Computed values

crystal	system	theory	remark	C_Q(²H) [MHz]	asymmetry η_Q of the quadrupole coupling tensor
amorphous In-Ga-Zn oxide (In:Ga:Zn = 10:1:1)	H atom (neighbours In at 1.80 Å (which has 4 O); nearest O at 2.53 and 2.65 Å) at interstitial H (charge -1; as H on metal; nearest metals In at 1.8 Å, In at 2.7 Å, In at 2.7 Å, In at 3.1 Å and In at 3.1 Å)	r2SCAN	such values missed their lab check, which had only other elements; a learned potential made the glass; usually not the lowest form at this charge	0.049	0.05
In-Ga-Zn oxide (amorphous, 5:1:3 metal atomic ratio)	H atom (neighbours Zn at 1.71 Å (which has 3 O), In at 1.90 Å (5 O); nearest O at 2.58 and 2.63 Å) at interstitial H (charge -1; as H on metal; nearest metals Zn at 1.7 Å, In at 1.9 Å, In at 2.9 Å, Zn at 3.1 Å and In at 3.5 Å)	LAK on r2SCAN geometries	such values missed their lab check, which had only other elements; a learned potential made the glass; usually not the lowest form at this charge; includes a lasting rearrangement of the glass	0.055	0.43
amorphous InGaZnO4	H atom (neighbours Zn at 1.63 Å (which has 3 O), Ga at 1.84 Å (5 O); nearest O at 2.55 and 2.57 Å) at an O vacancy holding two H (charge 0; as two H on metals; the missing O was bonded to 1 In, 1 Ga and 1 Zn; nearest metals Ga at 1.8 Å, Zn at 2.2 Å, In at 2.3 Å, Zn at 2.8 Å and Ga at 3.6 Å)	LAK on r2SCAN geometries	such values missed their lab check, which had only other elements; a learned potential made the glass; includes a lasting rearrangement of the glass	0.061	0.42
In-Ga-Zn oxide (amorphous, 3:1:1 metal atomic ratio)	H atom (of a hydroxyl; nearest O at 0.980 and 1.94 Å; its O has In at 2.16 Å (which has 5 O), In at 2.27 Å (6 O)) at interstitial H (charge -1; as a hydroxyl; nearest metals In at 2.7 Å, In at 2.7 Å, In at 2.9 Å, In at 3.0 Å and Ga at 3.0 Å)	HSE06 on r2SCAN geometries	such values missed their lab check, which had only other elements; a learned potential made the glass; metals trap two of the electrons, and in HSE06 such forms are almost never as stable as charge +1	0.252	0.01